KCaCO3F (P-6m2), neutral Ca interstitial, 28-atom cell, from the pure elements by DFT-PBE → E_f 1.93 eV
Zn2SeTe (P3m1), neutral Se interstitial, 36-atom cell, from the pure elements by DFT-PBE → E_f 1.46 eV
cubic TiCsF3 (Pm-3m), Vac_Ti^0, 40-atom cell, from the pure elements by PET-OMat-S (machine-learned potential) → E_f -2.56 eV
trigonal YGe2SbTe5 (P3m1), Vac_Te^0 (next to 3 Ge and 3 Sb), 36-atom cell, from the pure elements by MACE-MPA-0 (machine-learned potential) (remark: doubtful: it includes the strain energy of another functional's geometry) → E_f 1.84 eV
rhombohedral AlFeLa2O6 (R-3), Vac_Al^0, 40-atom cell, from the pure elements by DFT-PBE (remark: not the ground state) → E_f 6.03 eV
15R-SiC (R3m), neutral C interstitial, 40-atom cell, C-rich by DFT-PBEsol → E_f 6.60 eV
LiCu2P2 (I4/mmm), neutral P-on-Li antisite, 25-atom cell, from the pure elements by vdW-DF-C09 (remark: doubtful: it includes the strain energy of another functional's geometry) → E_f 3.21 eV
rhombohedral B2AsSb (R3m), Vac_Sb^0, 28-atom cell, from the pure elements by DFT-r2SCAN (remark: doubtful: it includes the strain energy of another functional's geometry) → E_f 4.67 eV
monoclinic Ga5InP2As4 (Pm), As_Ga^0 (site 5 of 5), 24-atom cell, from the pure elements by PET-OMAD-S (machine-learned potential) → E_f 1.78 eV
LuScSi2O7 (C2), neutral H interstitial, 33-atom cell, from the pure elements by DFT-PBE (remark: doubtful: it includes the strain energy of another functional's geometry) → E_f 2.98 eV
cubic WTl2Cl6 (Fm-3m), Vac_W^0, 36-atom cell, from the pure elements by DFT (LDA) → E_f 1.64 eV
Cd6ZnS7 (P1), neutral Cd vacancy (site 4 of 6), 28-atom cell, from the pure elements by DFT-PBEsol → E_f 3.94 eV
orthorhombic ordered In0.5Ga0.5As0.5P0.5 (Pmm2), Vac_P^0 (next to 4 Ga), 24-atom cell, from the pure elements by PET-OMat-S (machine-learned potential) → E_f 2.54 eV
trigonal Zn6S5Se (P3m1), Vac_S^0 (site 3 of 5), 36-atom cell, from the pure elements by DFT-PBE → E_f 3.46 eV
tetragonal NiCoSi4 (P4/mmm), Ni_Si^0, 24-atom cell, from the pure elements by DFT-PBE (remark: doubtful: it includes the strain energy of another functional's geometry) → E_f 0.88 eV
Sc2InN3 (C2/m), neutral In vacancy, 36-atom cell, from the pure elements by PET-OMat-S (machine-learned potential) → E_f 4.16 eV
tetragonal Si (I4_1/amd), O_i^0, under +1% of biaxial strain in the (001) plane, 32-atom cell, from the pure elements by optB88-vdW (remark: doubtful: it includes the strain energy of another functional's geometry) → E_f -2.85 eV
triclinic SnGeSi10 (P1), Vac_Si^0 (site 7 of 10), 24-atom cell, from the pure elements by DFT-PBEsol (remark: doubtful: it includes the strain energy of another functional's geometry) → E_f 1.79 eV
triclinic ordered AlAs0.5Sb0.5 (P1), Vac_Sb^0 (site 3 of 3), 24-atom cell, from the pure elements by DFT-PBE → E_f 2.99 eV
cubic Ti4C3N (Pm-3m), Vac_N^0, 32-atom cell, from the pure elements by DFT-PBE (remark: doubtful: it includes the strain energy of another functional's geometry) → E_f 3.01 eV
tetragonal ordered Hf0.5Zr0.5N (I4_1/amd), Vac_Zr^0, 32-atom cell, from the pure elements by PET-OMAD-S (machine-learned potential) → E_f 3.05 eV
monoclinic ordered Ge0.9375Si0.0625 (Pm), Vac_Ge^0 (site 2 of 15), 32-atom cell, Ge-rich by DFT-r2SCAN (remark: doubtful: it includes the strain energy of another functional's geometry) → E_f 2.93 eV
Ga6InAlN8 (P-42m), neutral N vacancy (next to 3 Ga and 1 In), 32-atom cell, from the pure elements by PET-OMat-S (machine-learned potential) → E_f 2.03 eV
anti-Th3P4-type La4Sb3, B_i^0, 28-atom cell, La-rich by MACE-MPA-0 (machine-learned potential) → E_f 1.62 eV
Mg2SnSiAs4 (C2), neutral Sn vacancy, under -3% of biaxial strain in the (110) plane, 32-atom cell, from the pure elements by PET-OMat-S (machine-learned potential) → E_f 2.90 eV
rhombohedral PdRuSi4 (R-3m), Si_Pd^0, 24-atom cell, from the pure elements by DFT-r2SCAN (remark: doubtful: it includes the strain energy of another functional's geometry) → E_f 1.72 eV
beta-Si3N4 (P6_3/m), Vac_N^0 (site 2 of 2), 28-atom cell, Si-rich by r2SCAN+D3(BJ) (remark: doubtful: it includes the strain energy of another functional's geometry) → E_f 4.11 eV
graphite (C) (P63/mmc), neutral C vacancy (site 1 of 2), 36-atom cell, from the pure elements by SevenNet-l3i5 (machine-learned potential) (remark: doubtful: it includes the strain energy of another functional's geometry) → E_f 7.40 eV
2H delafossite InCuO2, In_i^0, 32-atom cell, from the pure elements by SevenNet-0 (machine-learned potential) → E_f 1.12 eV
PtPdSi2 (Pmc21), neutral Pt vacancy, under -2% of biaxial strain in the (001) plane (on the ordered crystal's own axes), 32-atom cell, from the pure elements by PET-MAD-S 1.6 (machine-learned potential) → E_f 1.99 eV
rhombohedral Al2S3 (R-3c), S_Al^0, 30-atom cell, S-rich by DFT-r2SCAN (remark: doubtful: it includes the strain energy of another functional's geometry) → E_f 2.73 eV
trigonal Al3Ga3As5Sb (P3m1), Vac_Ga^0 (site 3 of 3), 36-atom cell, from the pure elements by DFT-PBE (remark: doubtful) → E_f 3.24 eV